{"formula": "monoclinic Ti8C4Bi", "sg": "C2/m, no. 12", "xc": "r2SCAN meta-GGA", "B_0 [GPa]": 151}
{"formula": "monoclinic Ni2GeF8", "sg": "C2/m, no. 12", "xc": "r²SCAN+U", "B_0 [GPa]": 89}
{"formula": "Sc2HfPt9", "sg": "P4/mmm", "xc": "r2SCAN meta-GGA", "B_0 [GPa]": 229}
{"formula": "trigonal SrCaAu2Ga2", "sg": "P-3m1, no. 164", "xc": "r2SCAN meta-GGA", "B_0 [GPa]": 60}
{"formula": "tetragonal Sr2Cu4GaGe3", "sg": "P-4m2, no. 115", "xc": "r2SCAN meta-GGA", "B_0 [GPa]": 79}
{"formula": "orthorhombic Sr2Ca5Sn3N2", "sg": "Cmmm, no. 65", "xc": "r2SCAN meta-GGA", "B_0 [GPa]": 48}
{"formula": "trigonal CuRhF6", "sg": "P-31c, no. 163", "xc": "r2SCAN meta-GGA", "B_0 [GPa]": 74}
{"formula": "D022 HfGa3", "xc": "r2SCAN meta-GGA", "B_0 [GPa]": 114}
{"formula": "triclinic Se2F", "sg": "P1, no. 1", "xc": "r²SCAN+rVV10", "B_0 [GPa]": 18}
{"formula": "tetragonal LaCo2GeSi", "sg": "I4mm, no. 107", "xc": "r2SCAN meta-GGA", "B_0 [GPa]": 107}
{"formula": "monoclinic CuFe3(PO4)4", "sg": "Pm, no. 6", "xc": "r²SCAN+U", "B_0 [GPa]": 56}
{"formula": "Zr3TaC4", "sg": "Cmmm", "xc": "r2SCAN meta-GGA", "B_0 [GPa]": 257}
{"formula": "tetragonal Hf5VSi4", "sg": "P4/m, no. 83", "xc": "r2SCAN meta-GGA", "B_0 [GPa]": 151}
{"formula": "tetragonal Sc2Ni2Rh4P", "sg": "I4/mmm, no. 139", "xc": "r2SCAN meta-GGA", "B_0 [GPa]": 189}
{"formula": "Mn3FeB4", "sg": "Pm", "xc": "r2SCAN meta-GGA", "B_0 [GPa]": 233}
{"formula": "monoclinic La8Au2Si", "sg": "C2/m, no. 12", "xc": "r2SCAN meta-GGA", "B_0 [GPa]": 36}
{"formula": "monoclinic Y2Se3", "sg": "C2/c, no. 15", "xc": "r²SCAN+rVV10", "B_0 [GPa]": 50}
{"formula": "Y4MgPt", "sg": "F-43m", "xc": "r2SCAN meta-GGA", "B_0 [GPa]": 56}
{"formula": "Mn2N", "sg": "P42/mnm", "xc": "r2SCAN meta-GGA", "B_0 [GPa]": 124}
{"formula": "orthorhombic CuZrTiSe4", "sg": "Imma, no. 74", "xc": "r2SCAN meta-GGA", "B_0 [GPa]": 74}
{"formula": "tetragonal Sc2MgSb2", "sg": "P4/mbm, no. 127", "xc": "r2SCAN meta-GGA", "B_0 [GPa]": 69}
{"formula": "HfNi9Zn2", "sg": "P4/mmm", "xc": "r2SCAN meta-GGA", "B_0 [GPa]": 194}
{"formula": "triclinic C10H10Br6N2O2U", "sg": "P-1, no. 2", "xc": "r²SCAN+rVV10", "B_0 [GPa]": 13}
{"formula": "orthorhombic TiMn2B4", "sg": "Immm, no. 71", "xc": "r2SCAN meta-GGA", "B_0 [GPa]": 240}